DFT results

Calculations on CaIrGa3Al (space group Pmma) with DFT-r2SCAN yield a nearest neighbours (Ir–Ga) of 2.38 Å, a nearest neighbours (Ir–Al) of 2.56 Å and a nearest neighbours (Ca–Ir) of 2.94 Å.

With DFT-r2SCAN, we obtain for barium tantalum vanadium oxide (BaTa2V2O11) (space group R-3m, No. 166) an electron mass (in the ab plane) of 0.93 m_e and an electron mass (along c) of 2.5 m_e.